DFT results

r2SCAN+rVV10 gives rhombohedral ZrBi$_{3}$Tl$_{3}$Te$_{8}$ (R-3m, no. 166) an energy above the convex hull of 29 meV/atom, a cohesive energy (E$_{coh}$) of 3.17 eV per atom, a D$_{calc}$ of 7.27 g/cm^3 and a spin-orbit-corrected formation energy per atom of -0.387 eV per atom.
r2SCAN+rVV10 gives triclinic C$_{17}$H$_{11}$LaO$_{11}$ (P-1, no. 2) a calculated minimum direct energy gap of 3.26 eV.
r2SCAN predicts that rhombohedral BaMgC$_{2}$O$_{6}$ (R-3, no. 148) has an average QTAIM atomic volume of Ba of 23.9 Å³, an average QTAIM atomic volume of Mg of 4.6 Å³, an average QTAIM atomic volume of C of 3.3 Å³ and an average QTAIM atomic volume of O of 14.5 Å³.
r2SCAN+rVV10 predicts that monoclinic Ga$_{3}$AsSe$_{3}$ (Cm, no. 8) has a barycentre of the filled part of the As 4p band referenced to the valence band edge E$_{v}$ of -3.45 eV, a 4p-projected electron count per Se site in the occupied bands of 4.4 and a barycentre of the filled part of the Se 4p band referenced to the valence band edge E$_{v}$ of -3.20 eV.
r2SCAN gives orthorhombic Ni$_{2}$ZrY (Amm2, no. 38) a L* value of 79, a CIELAB a* (+ red, − green) of -1, a b* (CIELAB color) of 1 and a C* value in CIELAB color space of 1.
r2SCAN predicts that Ta3Al5 (Cmmm) has a rigidity modulus of 79.6 GPa, a modulus of elasticity of 203 GPa, a Poisson ratio of 0.28, a D$_{calc}$ of 8.70 g/cm^3, a bulk modulus B of 152 GPa and a universal anisotropy of 1.6.
r2SCAN gives Y3Rh5Si2 (P4/mbm) a reflectance (λ = 450 nm) of 38 %, a reflectance (λ = 550 nm) of 48 %, a reflectance (λ = 633 nm) of 54 % and a reflectance (λ = 650 nm) of 55 %.
r2SCAN gives Y2PtAl8 (P4/mmm) an unscreened Drude ħω_p of 4.92 eV, a minimum unscreened plasma energy over polarizations of 2.96 eV, a lowest bulk plasmon energy of 15.44 eV, an absorptance averaged over the solar spectrum in the opaque limit of 41 %, a luminous transmittance T$_{lum}$ for a 10 nm thin film of 18 % and a hyperbolic spectral bandwidth Δ(ħω) of 0.00 eV.